Calculated properties

| formula | symmetry | functional | remark | formation energy [eV per atom] | experimental value |
|---|---|---|---|---|---|
| Mg₃Zn₃S₄Se₂ | P3m1 | HSE06 | - | -1.19 | - |
| PuAl3 | Pm-3m | MACE-MPA-0 (machine-learned potential) | - | -0.32 | PuAl3 (phase not stated): formation enthalpy -180.8 kJ/mol |
| Zr₂Cu₃AgGe₄ | C222 | LDA | doubtful: it includes the strain energy of another functional's geometry | -0.25 | - |
| VBSbO | P4/nmm | PBEsol | - | -0.23 | - |
| NbTi2Si2C5 | P3m1 | MACE-MPA-0 (machine-learned potential) | - | -0.05 | - |
| BaSr₂MgSb₂O | I4mm | PBEsol | - | -1.36 | - |
| CO₂ | Fm3̄m | SevenNet-l3i5 (machine-learned potential) | doubtful: it includes the strain energy of another functional's geometry | 2.07 | - |
| NaLiWO₄ | I4̄ | HSE06 | - | -2.17 | - |
| Ag₂CuAl₉ | C2/m | PET-OMat-S (machine-learned potential) | - | 0.02 | - |
| Y3Ga2Al2N7 | R3m | PBEsol | - | -1.03 | - |
| H₅AsCl₂ | Imm2 | rev-vdW-DF2 | - | -0.20 | - |
| MgTiCl6 | P-3 | PBEsol | - | -1.69 | - |